FeZn₂Al₄Ga₂ (Amm2) by PET-OMat-S (machine-learned potential) (remark: doubtful: the cell and its end members may not have kept one structure) -> enthalpy of mixing ΔH_mix from the P-62m end members FeZn₂Al₆ and FeZn₂Ga₆ -4.824 meV per atom